* CaZnIn in P-62m, (10-10) surface, 12.6 Å film: vdW-DF2 density of electronic states g(E) within roughly 0.2 eV on either side of the Fermi level 0.607 states/eV per atom